| formula | symmetry | system | method | remark | result |
|---|---|---|---|---|---|
| Ge2N4Si | Pm | - | HSE06@PBE | - | theoretical smallest direct gap 4.398 eV |
| MnSiF6 | P4/mmm | on the lattice of MgSiF6 | rev-vdW-DF2 | - | theoretical band gap 0.00 eV |
| Pb6SeTe5 | P-3m1 | -1% uniaxial strain along [11-20] | DFT (r2SCAN) | doubtful | hole mass (harmonic mean over directions) 0.133 m_e |
| SeTe2Zn3 | Imm2 | - | PET-MAD-S 1.6 (machine-learned potential) | - | volume 26.5 Å³ per atom |
| CoNi2RuSi8 | R-3m | +1.2% biaxial strain in the (11-20) plane | MACE-MPA-0 (machine-learned potential) | - | volume 13.8 Å³ per atom |
| Hg3ZnS3Se | Pm | on the lattice of Cd3ZnS3Se | DFT (r2SCAN) | - | mean distance to the nearest neighbour 2.451 Å; mean distance from the Hg site to its 4 nearest neighbours 2.568 Å |
| Co2Ge4IrNi | P4/mmm | - | PET-OMat-S (machine-learned potential) | - | elastic constant C44 0.98 GPa; Poisson's ratio (Hill average) 0.466 |
| GeN4Si2 | P2_1/m | +1.5% shear strain between [010] and [100] | PBE0@PBE | - | theoretical smallest direct gap 5.896 eV |
| Nb3W4 | Cm | +4.5% shear strain between [010] and [001] | PET-OMat-S (machine-learned potential) | - | energy relative to the unstrained cell 9.412 meV/atom; shear stress 4.004 GPa |
| LaAs (lanthanum arsenide) | P6_3/mmc | started as wurtzite | DFT (LDA) | doubtful: the gap is so narrow that the bands may be crossed or inverted | theoretical smallest direct gap 0.337 eV |
| Cd3HgS3Se | Pm | -1.5% uniaxial strain along [001] | DFT-PBEsol | - | volume 25.7 Å³ per atom |
| CrWN2 | R-3m | - | DFT-PBEsol | not the ground state | density of states within about 0.2 eV of the Fermi level 0.554 states/eV per atom; mean Fermi velocity 4.393 10⁵ m/s; spin polarisation near the Fermi level 32.49 %; largest spin moment on one atom 2.208 μB |